Simulation summary

GGA-PBEsol predicts that a zirconium substitutional on titanium (site 1 of 2) in Ti3TaSi8 (No. 8) (site fraction 1/6) has a substitutional energy of -0.14 eV.